Computed values

LiRbSe (P4/nmm), uniaxial [100] strain of -2.4% by rev-vdW-DF2 (remark: without LO-TO splitting) => top zone-centre optical mode 374 cm-1